Calculated properties

When the splitting of surface-bound Al(N(CH3)2)2(Me-amd) into the adsorbates Al(N(CH3)2)2 and Me-amd on NiAl(110) terminated by a mixed Al–Ni layer (Me-amd: N,N'-dimethylacetamidinate) is calculated with harmonic transition-state theory on optB88-vdW//rev-vdW-DF2 (remark: the same calculation in rev-vdW-DF2 missed its lab check on barriers; the saddle is mainly another motion than the bond's breaking), the log10 of the forward rate constant in s⁻¹ at 200 °C is 7.8, the log10 of the forward rate constant in s⁻¹ at 300 °C is 8.9, the log10 of the forward rate constant in s⁻¹ at 400 °C is 9.7, the lg(k_rev/s⁻¹) at 300 °C, site-normalised, unit coverages is 7.6 and the log10 of the reactive uptake coefficient per gas-surface collision at T = 300 °C is 0.0.
We ran r²SCAN on Si in Fd-3m (relaxed (111)[11-2] shear, constant hydrostatic P = 8 GPa, stress and strain measured from the pressurized state) (remark: not checked against measurements) and found that its ideal shear strength (first maximum of the true stress) is 7.89 GPa and its engineering shear strain at peak shear stress is 28 %.
When gaseous CdO (name: cadmium monoxide) is calculated with CCSD(T)//ωB97X-D3(BJ) (remark: not checked against measurements), the anion VDE is 2.10 eV.
When Re2C in P6_3/mmc (monocrystalline with (11-20) top facet, current flow along [1-100], zero surface specularity) is calculated with r2SCAN + a Boltzmann size-effect model (remark: not checked against measurements; its bulk resistivity comes from a calculation that missed its lab check), the film resistivity ρ at t = 5 nm, T = 295 K is 24.8 μΩ-cm, the film resistivity ρ at t = 10 nm, T = 295 K is 18.4 μΩ-cm and the film resistivity ρ at t = 20 nm, T = 295 K is 14.8 μΩ-cm.
We ran scalar-relativistic CCSD(T) on the silicon–lanthanum neutral-atom pair in isolation (lowest electronic state found, classical scattering, repulsive part of the potential, vs. center-of-mass energy) (remark: not checked against measurements; less sure, as one determinant describes the pair poorly) and found that its MTCS at 100 eV is 4.62 Å² and its MTCS at 300 eV is 2.65 Å².
When Al(C2H5)Br2 dissociation into AlBr2 and C2H5 on the Al-terminated (110) surface of γ-TiAl is calculated with rev-vdW-DF2 (remark: this method missed its lab check), the activation barrier relative to the adsorbed reactant is 0.28 eV and the transition-state energy referenced to the vapor-phase reactant is -1.59 eV.
We ran optB88-vdW//rev-vdW-DF2 on splitting of Ni(PF3)4* into Ni(PF3)3* + PF3* on the mixed nickel/silicon-terminated NiSi(111) surface (remark: the same calculation in rev-vdW-DF2 missed its lab check) and found that its activation barrier relative to the adsorbed reactant is 0.91 eV and its transition-state energy referenced to the vapor-phase reactant is 0.18 eV.
We ran r2SCAN+rVV10 on monoclinic (P21/c) Hf0.5Zr0.5O2 with Ce on 6.25% of the cation sites (clamped to the polar phase's (001) plane at +2% biaxial strain, in its own lowest orientation, one quasi-random Hf15Zr15Ce2O64 cell) and found that its mean Born dynamical charge of Ce is 5.46 e, its mean Born dynamical charge of Hf is 5.22 e, its mean Born dynamical charge of Zr is 5.28 e and its mean Born dynamical charge of O is -2.63 e.